Calculated properties

At the HSE06 hybrid DFT level, a neutral Ir vacancy (site 2 of 3) in Sr2Ir4ZnSn3 in P-4m2 (30-atom cell, from the pure elements) (remark: doubtful: it includes the strain energy of another functional's geometry) shows a defect formation energy of 1.0 eV.